Computed values

Crystal & Case & Method & Remark & Result \\
\hline
SiO$_2$(101) surface (α-cristobalite) bearing 4.9 OH/nm² as single silanols & reaction Hf-O-H* + SiH(NMe2)3 → Hf-O-SiH(NMe2)2* + HNMe2 (next cycle's ligand exchange; following O-H* + HfCl4 → O-HfCl3* + HCl and then O-HfCl3* + H2O → O-HfCl2(OH)* + HCl and then O-HfCl2(OH)* + H2O → O-HfCl(OH)2* + HCl and then O-HfCl(OH)2* + H2O → O-Hf(OH)3* + HCl; the grafted Hf is bonded to one O and one OH of the surface), 1.63 nm² cell & RPBE//r²SCAN+rVV10 & not checked against measurements & E$_{ads}$ before reaction (negative = bound) 0.30 eV; energy of the separated products relative to the separated reactants -0.67 eV; reaction energy at the most stable site found, from separated reactants to separated products -0.67 eV; reaction energy to the adsorbed product state, referenced to the separated reactants, before desorption -0.23 eV; energy cost of desorbing the gaseous product from the surface -0.44 eV \\
biaxially strained (−3.0%) clean Si(001)-(2×1) & reaction SiH2Cl2(g) → SiH2Cl* + Cl* (dissociative adsorption; the two halves go to the two atoms of one dimer) at whichever two nearby dimer atoms give the lowest path (bare Si and bare Si), 2.22 nm² cell & rev-vdW-DF2//r²SCAN+rVV10 & not checked against measurements & E$_{ads}$ before reaction (negative = bound) -0.43 eV; reaction energy relative to the separated reactants -2.13 eV \\
hydroxylated α-Al2O3(0001), with 15.3 bridging OH per nm² & reaction O-H* + Ir(acac)3 → O-Ir(acac)2* + Hacac (first ligand exchange), 1.37 nm² cell & ωB97M-V//r²SCAN+rVV10 & not checked against measurements; a structure isn't fully relaxed & E$_{ads}$ before reaction (negative = bound) -1.24 eV; energy of the separated products relative to the separated reactants 1.81 eV; reaction energy at the most stable site found, from separated reactants to separated products 0.58 eV; reaction energy to the adsorbed product state, referenced to the separated reactants, before desorption 0.10 eV \\
β-Si$_3$N$_4$(0001) terminated with 6.0 NH$_2$ and 6.0 NH groups per nm² & reaction N-AlEt2* + NH3 → N-AlEt(NH2)* + C2H6 (co-reactant's ligand exchange; following N-H* + AlEt3 → N-AlEt2* + C2H6; the grafted Al is bonded to one N and two NH2 of the surface), 1.50 nm² cell & HSE06-D3(BJ)//r²SCAN+rVV10 & not checked against measurements & E$_{ads}$ before reaction (negative = bound) -0.34 eV; energy of the separated products relative to the separated reactants -0.94 eV; reaction energy at the most stable site found, from separated reactants to separated products -1.18 eV; reaction energy to the adsorbed product state, referenced to the separated reactants, before desorption -1.20 eV; energy cost of desorbing the gaseous product from the surface 0.26 eV \\
H/Si(001)-(2×1) & reaction SnCl4(g) + H* → SnCl3* + HCl(g) (exchange with a surface group; the two bonds swap partners) at a surface Ge atom next to Si, 2.36 nm² cell & rev-vdW-DF2//r²SCAN+rVV10 & not checked against measurements & E$_{ads}$ before reaction (negative = bound) -0.35 eV; energy of the separated products relative to the separated reactants -0.61 eV; reaction energy to the adsorbed product state, referenced to the separated reactants, before desorption -0.86 eV; energy cost of desorbing the gaseous product from the surface 0.26 eV \\
H-covered Ge(100)-(2×1) at 1 ML (one H per dimer atom) & reaction Ge-H* + SiCl4 → Ge-SiCl3* + HCl (ligand exchange on a hydrogen-ended surface), 1.28 nm² cell & r²SCAN+rVV10 & not checked against measurements & E$_{ads}$ before reaction (negative = bound) -0.33 eV; energy of the separated products relative to the separated reactants 0.29 eV; reaction energy to the adsorbed product state, referenced to the separated reactants, before desorption 0.11 eV; energy cost of desorbing the gaseous product from the surface 0.18 eV \\
clean InP(001)-2×4 with mixed dimers & reaction SiH4(g) → SiH3* + H* (dissociative adsorption; SiH3 goes to the P atom and H to the In atom) at the two atoms of one dimer (bare In and bare P), 2.77 nm² cell & ωB97M-V//r²SCAN+rVV10 & not checked against measurements & E$_{ads}$ before reaction (negative = bound) -0.23 eV; reaction energy relative to the separated reactants -0.76 eV \\
monoclinic HfO$_2$($\bar{1}$11) with hydroxyl coverages of 2.3 OH/nm² (terminal) and 2.3 OH/nm² (bridging) & reaction Mo(CO)6 → Mo(CO)5* + CO (neutral ligand's displacement), 1.31 nm² cell & ωB97M-V//r²SCAN+rVV10 & not checked against measurements; a more strongly bound state lies off this path & E$_{ads}$ before reaction (negative = bound) -0.95 eV \\
clean GaAs(001) beta2(2x4) & reaction H2O(g) → OH* + H* (dissociative adsorption) at the two atoms of one dimer (bare As and bare As), the dimer is a top one, 2.55 nm² cell & ωB97M-V//r²SCAN+rVV10 & not checked against measurements & E$_{ads}$ before reaction (negative = bound) -0.86 eV; reaction energy relative to the separated reactants 1.07 eV \\
clean Pt(111) surface & etch step HF(g) → F (on 1 Pt) + H (on 1 Pt) (HF breaking its H-F bond), 1.07 nm² cell & RPBE//r²SCAN+rVV10 & not checked against measurements; its electronic state is in doubt & E$_{ads}$ before reaction (negative = bound) 0.05 eV; reaction energy from the separated reactants to the product 0.74 eV \\
otherwise hydrogen-covered (0001) face of 4H-SiC with bilayer steps & reaction Si2H6(g) → SiH3* + SiH3* (dissociative adsorption; SiH3 goes to the C atom and SiH3 to the Si atom) at an atom of a step's edge and a top atom bonded to it (bare C and bare Si), 2.62 nm² cell & RPBE//r²SCAN+rVV10 & not checked against measurements & E$_{ads}$ before reaction (negative = bound) 0.05 eV; reaction energy relative to the separated reactants -1.43 eV \\
clean monoclinic WO$_3$(001) surface & etch step NF3(g) → 2 F (each on 1 W) + NF (on 1 O) (NF3 breaking its N-F bond), 1.08 nm² cell & r²SCAN+rVV10 & not checked against measurements & E$_{ads}$ before reaction (negative = bound) -0.51 eV; reaction energy from the separated reactants to the product -2.22 eV \\